Calculated properties

r²SCAN+rVV10 shifted to the HSE06 gap gives BaMn2Sb2 (barium manganese antimonide) (I4/mmm) an ordinary refractive index at 589 nm of 3.82 and an index of refraction for c-polarized light (589 nm) of 4.71.

r²SCAN+rVV10 shifted to the HSE06 gap gives C13H15ClN2O4 (P-1) a refractive index at 589 nm in a direction 42° from the a axis of 1.55, a RI at 589 nm (vibration direction 41° from b) of 1.85 and a refractive index at 589 nm in a direction 50° from the a axis of 2.61.